Calculated properties

tetragonal Hf$_{0.5}$Zr$_{0.5}$O$_{2}$ (P42/nmc), clamped to the polar phase's (101) plane at -1% biaxial strain, in its own lowest orientation, one quasi-random Hf16Zr16O64 cell
functional: GGA-PBEsol
remark: not checked against measurements
mean optical permittivity: 5.38

vacancy-compensated Sc-doped Hf$_{0.5}$Zr$_{0.5}$O$_{2}$ (monoclinic, P21/c) with 18.8% Sc on cation sites and 4.69% vacancies on O sites, stress-free, one quasi-random Hf13Zr13Sc6O61 cell
functional: r²SCAN
remark: not checked against measurements
mean optical permittivity: 4.57

tetragonal ZrO$_{2}$ (P42/nmc), clamped to the polar phase's (111) plane at +3% biaxial strain, in its own lowest orientation
functional: DFT-LDA
remark: not checked against measurements
mean optical permittivity: 5.52

Mg-doped tetragonal (P42/nmc) ZrO$_{2}$ with Mg on 9.38% of cation sites and compensating vacancies on 4.69% of O sites, stress-free, one quasi-random Zr29Mg3O61 cell
functional: r2SCAN+rVV10
remark: not checked against measurements
mean optical permittivity: 4.90

polar orthorhombic (Pca21) HfO$_{2}$ with Y on 12.5% of the cation sites and compensating vacancies on 3.12% of the O sites, stress-free, one quasi-random Hf28Y4O62 cell
functional: r2SCAN+rVV10
remark: not checked against measurements
mean optical permittivity: 4.58

polar orthorhombic (Pca21) ZrO$_{2}$ with N on 6.25% of the anion sites and compensating vacancies on 3.12% of the O sites, stress-free, Zr32O58N4 cell
functional: r2SCAN+rVV10
remark: not checked against measurements; the polar phase is strongly distorted; a more distorted form of the stress-free polar phase is lower
mean optical permittivity: 5.25

Sc-doped tetragonal (P42/nmc) Hf$_{0.5}$Zr$_{0.5}$O$_{2}$ with Sc on 12.5% of cation sites and compensating vacancies on 3.12% of O sites, clamped to the polar phase's (111) plane at -2% biaxial strain, in its own lowest orientation, one quasi-random Hf14Zr14Sc4O62 cell
functional: r2SCAN+rVV10
remark: not checked against measurements
mean optical permittivity: 4.86

tetragonal (P42/nmc) Hf0.5Zr0.5O2 with Mg on 3.12% of the cation sites and compensating vacancies on 1.56% of the O sites, clamped to the polar phase's (111) plane at +3% biaxial strain, in its own lowest orientation, one quasi-random Zr16Hf15MgO63 cell
functional: GGA-PBEsol
remark: not checked against measurements; the tetragonal cell is distorted, and is tetragonal only on average
mean optical permittivity: 5.21

50 cation% Zr-substituted m-phase HfO$_{2}$ (P21/c) with sequential dopant filling of contiguous cation layers stacked along the a direction of the polar phase, stress-free, Hf16Zr16O64 cell
functional: DFT-LDA
remark: not checked against measurements
mean optical permittivity: 5.14

tetragonal (P42/nmc) Hf0.5Zr0.5O2 with La on 6.25% of the cation sites, compensating vacancies on 1.56% of the O sites and uncompensated vacancies on 3.12% of the O sites, stress-free, one quasi-random Hf15Zr15La2O61 cell
functional: DFT-LDA
remark: not checked against measurements; the tetragonal cell is distorted, and is tetragonal only on average
mean optical permittivity: 5.92

Ge-doped tetragonal ZrO$_{2}$ (P42/nmc) with 18.8% of the cation sites substituted, stress-free, one quasi-random Zr26Ge6O64 cell
functional: GGA-PBEsol
remark: not checked against measurements
mean optical permittivity: 5.41

Zn-doped tetragonal (P42/nmc) ZrO$_{2}$ with Zn on 3.12% of cation sites and compensating vacancies on 1.56% of O sites, clamped to the polar phase's (111) plane at +2% biaxial strain, in its own lowest orientation, one quasi-random Zr31ZnO63 cell
functional: r²SCAN
remark: not checked against measurements; the tetragonal cell is distorted, and is tetragonal only on average
mean optical permittivity: 4.96

polar orthorhombic (Pca21) ZrO$_{2}$ with Er on 12.5% of the cation sites and compensating vacancies on 3.12% of the O sites, stress-free, one quasi-random Zr28Er4O62 cell
functional: GGA-PBEsol
remark: not checked against measurements; a more distorted form of the stress-free polar phase is lower
mean optical permittivity: 5.30

HfO$_{2}$ in the tetragonal P42/nmc structure with Ta replacing 6.25% of the cations and N replacing 3.12% of the anions, stress-free, one quasi-random Hf30Ta2O62N2 cell
functional: HSE
remark: not checked against measurements; the tetragonal cell is distorted, and is tetragonal only on average
mean optical permittivity: 4.50

Ce-doped polar orthorhombic (Pca2_1) HfO$_{2}$ with Ce on 6.25% of cation sites, the dopants filling adjacent cation planes normal to the polar phase's c axis in turn, stress-free, Hf30Ce2O64 cell
functional: r2SCAN+rVV10
remark: not checked against measurements
mean optical permittivity: 4.88

tetragonal (P42/nmc) ZrO2 with Cr on 6.25% of the cation sites and compensating vacancies on 1.56% of the O sites, stress-free, one quasi-random Zr30Cr2O63 cell
functional: GGA-PBEsol
remark: not checked against measurements
mean optical permittivity: 5.62

Ba-doped tetragonal (P42/nmc) HfO$_{2}$ with Ba on 3.12% of cation sites and compensating vacancies on 1.56% of O sites, clamped to the polar phase's (001) plane at -2% biaxial strain, in its own lowest orientation, one quasi-random Hf31BaO63 cell
functional: DFT-LDA
remark: not checked against measurements; the tetragonal cell is distorted, and is tetragonal only on average
mean optical permittivity: 5.18

lanthanum- and silicon-doped Pca2_1 ZrO$_{2}$ with the two dopants on 12.5% and 6.25% of the cation sites respectively and 3.12% of the O sites vacant for charge compensation, stress-free, one quasi-random Zr26La4Si2O62 cell
functional: GGA-PBEsol
remark: not checked against measurements; the polar phase is strongly distorted
mean optical permittivity: 5.19

(Ga, Ta)-codoped t-ZrO$_{2}$ (P42/nmc) with dopants on 6.25% and 6.25% of cation sites, respectively, stress-free, one quasi-random Zr28Ga2Ta2O64 cell
functional: GGA-PBEsol
remark: not checked against measurements; the cell is held, and may deform if free
mean optical permittivity: 5.53

polar orthorhombic (Pca21) ZrO2 with N on 3.12% of the anion sites and F on 3.12% of the anion sites, stress-free, Zr32O60N2F2 cell
functional: GGA-PBEsol
remark: not checked against measurements
mean optical permittivity: 5.55

tetragonal (P42/nmc) ZrO2 with Al on 12.5% of the cation sites and compensating vacancies on 3.12% of the O sites, with the dopants filling adjacent cation planes in turn, normal to the polar phase's a axis, stress-free, Zr28Al4O62 cell
functional: r2SCAN+rVV10
remark: not checked against measurements
mean optical permittivity: 4.81

(Al, Ta)-codoped t-HfO$_{2}$ (P42/nmc) with dopants on 6.25% and 6.25% of cation sites, respectively, clamped to the polar phase's (001) plane at +2% biaxial strain, in its own lowest orientation, one quasi-random Hf28Al2Ta2O64 cell
functional: DFT-LDA
remark: not checked against measurements; the tetragonal cell is distorted, and is tetragonal only on average
mean optical permittivity: 5.03

vacancy-compensated Pb-doped HfO$_{2}$ (monoclinic, P21/c) with 3.12% Pb on cation sites and 1.56% vacancies on O sites, stress-free, one quasi-random Hf31PbO63 cell
functional: DFT-LDA
remark: not checked against measurements
mean optical permittivity: 5.09

tetragonal (P42/nmc) HfO2 with Ti on 6.25% of the cation sites, clamped to the polar phase's (111) plane at 0% biaxial strain, in its own lowest orientation, one quasi-random Hf30Ti2O64 cell
functional: r2SCAN+rVV10
remark: not checked against measurements; the tetragonal cell is distorted, and is tetragonal only on average
mean optical permittivity: 4.80